Calculated properties

compound; space group; system; theory; remark; result; measured
ordered Ga₀.₅Al₀.₅Sb; R3m; at 0.5 GPa; DFT-PBE; -; "cell parameter a 4.388 Å; c 21.48 Å; density 4.733 g/cm³; average nearest-neighbour interatomic distance 2.685 Å; Sb-site bond length averaged over the 4 nearest neighbours 2.686 Å"; -
LiBiO2; P63/mmc; -; WC; -; electron effective mass 0.40 m0; -
NbFeCo3Cu3; P-4m2; -3.6% uniaxial strain along [001]; DFT-PBEsol; -; "cell parameter a 3.630 Å; c 6.944 Å; density 9.367 g/cm³; average nearest-neighbour interatomic distance 2.482 Å; minimum first-shell distance around Nb 2.555 Å; maximum first-shell Nb–neighbour separation r_max 2.573 Å"; -
gallium phosphide GaP; -; -; GW (G0W0 from PBE); -; computed band gap Eg 2.08 eV; band gap 2.26 eV (cubic, 300 K)
PbZnSSe; Pmm2; -; DFT-PBEsol; -; volume 27.6 Å^3/atom; -
cuprite Cu₂O; -; -; WC; -; computed band gap Eg 0.52 eV; band gap 2.17 eV (cuprite)
La2O2Te; I4/mmm; -; DFT-HSE06; -; computed band gap Eg 2.89 eV; -
Fe-Pt-Ni compound Fe₂Pt₃Ni₃; C2/m; -1% biaxial strain in the (001) plane; DFT-PBE; -; volume 13.0 Å^3/atom; -
HfZrS4; P-3m1; -; PBE+D3(BJ); -; computed minimum direct band gap 1.434 eV; -
Zr2Se3S; -; sheet, +1.5% biaxial strain in its plane; DFT (LDA); -; "direction-averaged hole mass mh (harmonic mean) 0.172 m0; ΔE vs. the undeformed cell 4.877 meV per atom; average in-plane stress (tensile positive) 1.287 N/m"; -
Fe-Co-Ni compound Fe₂Co₃Ni₂; I4mm; +1.2% uniaxial strain along [110]; DFT-PBE; -; "cell parameter a 2.486 Å; c 25.30 Å; density 8.620 g/cm³; average nearest-neighbour interatomic distance 2.468 Å; minimum first-shell distance around Co 2.443 Å; maximum first-shell Co–neighbour separation r_max 2.581 Å"; -
W-Mo compound W₅Mo₂; C2/m; -2.4% biaxial strain in the (010) plane; DFT-PBE; -; "maximum first-shell Mo–neighbour separation r_max 2.769 Å; strain component in the direction normal to (010) 2.142 %"; -
copper magnesium arsenide CuMg₄As₃; P6̄m2; -; rSCAN; doubtful: it includes the strain energy of another functional's geometry; E_form -0.34 eV/atom; -
copper gallium sulfide CuGaS₂; P3m1; -; SCAN; -; DOS within ~0.2 eV of EF 0.117 states/eV per atom; -
FeCo5; P2/m; +3.6% shear strain between [010] and [001]; DFT-PBEsol; -; "average nearest-neighbour interatomic distance 2.418 Å; minimum first-shell distance around Fe 2.441 Å; maximum first-shell Fe–neighbour separation r_max 2.521 Å"; -
ordered GeS₀.₅Se₀.₅; -; isolated sheet; WC; -; IP 4.24 eV; -